DFT results

When Ru solute at the bcc Mo Σ7 (321)[-111] STGB (substituted for Mo, areal solute concentration 1.08 atoms/nm²) is calculated with r2SCAN meta-GGA, the nearest-neighbor Ru-Mo distance (shortest) is 2.49 Å, the QTAIM (Bader) atomic charge of the Ru solute is -0.95 e and the change in grain boundary normal expansion with respect to the clean boundary is -0.04 Å.